Simulation summary

Q: What does LAK on r2SCAN geometries give for an O atom (bonded to 1 In, 1 Ga and 1 Zn; 2.68 Å from the defect) at an O vacancy holding two H (charge 0; as two H on metals; the missing O was bonded to 2 Ga and 2 Zn; nearest metals Ga at 1.8 Å, Zn at 2.1 Å, Ga at 2.7 Å, Zn at 2.7 Å and Zn at 3.6 Å) in amorphous InGaZnO4 of low density (5.24 g/cm³) (remark: such values missed their lab check; a learned potential made the glass; includes a lasting rearrangement of the glass)?
A: The ¹⁷O quadrupolar coupling constant C_Q is 5.01 MHz.

Q: What does HSE06 on r2SCAN geometries give for an O atom (bonded to 1 In and 3 Zn; 3.51 Å from the defect) at interstitial H (charge +1; as a hydroxyl; nearest metals Zn at 2.5 Å, Zn at 2.5 Å, Zn at 2.5 Å, In at 2.6 Å and In at 2.7 Å) in a-InGaZnO (In:Ga:Zn = 2:1:2) (remark: such values missed their lab check; a learned potential made the glass; the structure isn't a minimum in HSE06; the sign means little, as η is near 1)?
A: The ¹⁷O quadrupolar coupling constant C_Q is -1.38 MHz.

Q: What does HSE06 on r2SCAN geometries give for an O atom (bonded to 4 Ga; 3.18 Å from the defect) at an O vacancy (charge +2; the missing O was bonded to 2 Ga; nearest metals Ga at 2.4 Å, Ga at 2.7 Å, Ga at 3.0 Å, Ga at 3.3 Å and Ga at 3.5 Å) in amorphous Ga$_2$O$_3$ (remark: such values missed their lab check; a learned potential made the glass)?
A: The ¹⁷O quadrupolar coupling constant C_Q is -3.49 MHz.

Task: estimate the DFT-r2SCAN result for an O atom (bonded to 3 Zn; 3.16 Å from the defect) at interstitial H (charge -1; as H on metal; nearest metals Zn at 1.6 Å, Zn at 1.7 Å, Zn at 2.4 Å, Zn at 2.8 Å and Ga at 3.5 Å) in amorphous Ga-Zn oxide (Ga:Zn = 2:1) (remark: such values missed their lab check; a learned potential made the glass; usually not the lowest form at this charge; includes a lasting rearrangement of the glass).
Answer: ¹⁷O quadrupolar coupling constant C_Q 4.60 MHz and EFG asymmetry parameter η 0.23

Task: estimate the DFT-r2SCAN result for an O atom (bonded to 2 In and 2 Zn; 3.99 Å from the defect) at interstitial H (charge +1; as a hydroxyl; nearest metals Zn at 2.3 Å, In at 2.5 Å, Zn at 2.7 Å, Zn at 2.7 Å and Zn at 2.8 Å) in a-InZnO (In:Zn = 1:3) (remark: such values missed their lab check; a learned potential made the glass; includes a lasting rearrangement of the glass).
Answer: ¹⁷O quadrupolar coupling constant C_Q 3.34 MHz and EFG asymmetry parameter η 0.38

Task: estimate the LAK on r2SCAN geometries result for an O atom (bonded to 3 In; 3.41 Å from the defect) at an O vacancy (charge +2; the missing O was bonded to 4 In; nearest metals In at 2.1 Å, In at 2.4 Å, In at 2.6 Å, In at 2.6 Å and Zn at 3.4 Å) in a-InGaZnO (In:Ga:Zn = 10:1:1) (remark: such values missed their lab check; a learned potential made the glass).
Answer: ¹⁷O quadrupolar coupling constant C_Q 6.42 MHz

Q: What does DFT-r2SCAN give for an O atom (bonded to 2 In, 1 Ga and 1 Zn; 3.30 Å from the defect) at an O vacancy (charge 0; the missing O was bonded to 2 In, 1 Ga and 1 Zn; nearest metals In at 1.9 Å, In at 2.2 Å, Ga at 2.4 Å, Zn at 3.0 Å and Zn at 3.4 Å) in a-InGaZnO (In:Ga:Zn = 2:1:3) (remark: such values missed their lab check; a learned potential made the glass; includes a lasting rearrangement of the glass)?
A: The ¹⁷O quadrupolar coupling constant C_Q is 1.04 MHz and the EFG asymmetry parameter η is 0.82.

Task: estimate the HSE06 on r2SCAN geometries result for an O atom (bonded to 2 In and 2 Zn; 2.84 Å from the defect) at interstitial H (charge -1; as H on metal; nearest metals Zn at 1.7 Å, Zn at 1.7 Å, Zn at 2.9 Å, Ga at 3.0 Å and Zn at 3.3 Å) in a-InGaZnO (In:Ga:Zn = 1:3:6) (remark: such values missed their lab check; a learned potential made the glass; usually not the lowest form at this charge; includes a lasting rearrangement of the glass).
Answer: ¹⁷O quadrupolar coupling constant C_Q 2.71 MHz